DFT results

When monoclinic Ca$_8$RhIn$_2$ in No. 12 is calculated with r²SCAN, the states at the Fermi level per eV per atom of its element (Ca 3d) is 0.64, the states at the Fermi level per eV per atom of its element (Rh 4d) is 0.18, the states at the Fermi level per eV per atom of its element (In 5s) is 0.020 and the states at the Fermi level per eV per atom of its element (In 5p) is 0.81.

We ran r²SCAN on monoclinic Ba$_3$PtZn$_3$ in No. 12 and found that its resistivity times mean free path along worst axis is 39.8 ×10⁻¹⁶ Ω m².

When trigonal Ca$_6$N$_3$IBr$_2$ in No. 164 is calculated with r²SCAN shifted to the HSE06 gap, the refractive index at long wavelengths is 2.14, the electronic permittivity is 4.57, the refractive index at 589 nm is 2.23, the birefringence at long wavelengths is 0.037, the birefringence at 589 nm is 0.040 and the Abbe number is 16.

When monoclinic La$_2$MnFe$_2$ in No. 12 is calculated with r²SCAN, the energy of formation is 0.2 eV/atom.

When orthorhombic ErVB$_4$ in No. 55 is calculated with r²SCAN, the mean Bader charge (Er) is 1.66 e, the mean Bader charge (V) is 1.13 e and the mean Bader charge (B) is -0.70 e.

We ran r²SCAN+rVV10 on C13H9N3O6S4 in P-1 and found that its electrons per atom (filled shells, N 2p) is 1.8, its band centre from the valence band top (filled shells, N 2p) is -9.68 eV, its electrons per atom (filled shells, S 3p) is 3.8 and its band centre from the valence band top (filled shells, S 3p) is -5.01 eV.

When rhombohedral K$_4$TlY$_3$O$_8$ in No. 166 is calculated with r²SCAN, the electrons per atom (filled shells, K 3p) is 6.0, the band centre from the valence band top (filled shells, K 3p) is -12.24 eV, the electrons per atom (filled shells, Tl 6s) is 0.9, the band centre from the valence band top (filled shells, Tl 6s) is -4.89 eV, the electrons per atom (filled shells, Tl 6p) is 0.7 and the band centre from the valence band top (filled shells, Tl 6p) is -2.22 eV.

We ran r²SCAN+rVV10 on triclinic C$_{16}$H$_{19}$NO$_3$ in No. 2 and found that its mean Bader charge (C) is 0.15 e, its mean Bader charge (H) is 0.08 e, its mean Bader charge (O) is -1.06 e and its mean Bader charge (N) is -0.61 e.